Computed values

Formula, Symmetry, Method, Result
MgIn₂GeN₄, I4̄2m, r2SCAN, net magnetic moment μ 0.00 μB per atom
cubic CuI (110)/NbRuSb (110) stack, -, r2SCAN+rVV10, W_sep 1.55 J/m^2; shortest distance across the interface 2.56 Å; interfacial dipole 0.222 eV